First-principles data

* ordered CdS$_{0.5}$Te$_{0.25}$Se$_{0.25}$ in Pmm2, Pm order with 62% unlike pairs: SevenNet-0 (machine-learned potential) energy per atom referenced to the Pm-ordered phase with 46% unlike pairs 1.665 meV atom⁻¹